Simulation summary

## WTe3 (Cmcm, no. 63), +1.8% shear strain between [001] and [100]
DFT-LDA results
theoretical band gap: 0.00 eV

## Fe5Ni4Si3 (C2/m, no. 12)
PBEsol+DMFT results
theoretical band gap: 0.00 eV

## double perovskite Sr2AlNbO6
LMBJ results
remark: doubtful
hole effective mass m_h* harmonically averaged over directions: 1.327 m0

## Sr3Si2SnGe (Imm2, no. 44)
PET-OMat-S (machine-learned potential) results
volume per atom: 28.7 Å³ per atom